Calculated properties

Crystal, Symmetry, System, Method, Electron affinity [eV]
Cu3TaTe3Se, R3m, "(10-11) surface, ending in half a plane of Cu over 2 Te, from the bulk band edges", r2SCAN+rVV10, 3.12
SrNaBO3, P2_1/c, "(001) surface plane, Na-terminated, with O beneath, from the bulk band edges", r2SCAN, -0.73
IrF4, Fdd2, "(110) surface plane, terminated by half a layer of F, with half a layer of F and F beneath, from the bulk band edges", HSE06, 7.18
TaFeBa2O6, Fm-3m, "(100) surface plane, FeTaO4-terminated, with Ba2O2 beneath, from the bulk band edges", HSE06, 3.95
HfSrO3, Cmcm, "(110) surface plane, terminated by 2 O, with O beneath, from the bulk band edges", HSE06, 1.51
In2MgS4, Fd-3m, "(110) surface plane, terminated by half a layer of S, with half a layer of In, half a layer of S and MgInS2 beneath, from the bulk band edges", HSE06, 4.48
β-Cu2P2O7, -, "(110) surface plane, O-terminated, with O and Cu beneath, from the bulk band edges", HSE06, 3.77
HfVO4, C2/m, "(001) surface, ending in O over O and HfV, from the bulk band edges", HSE06, 4.56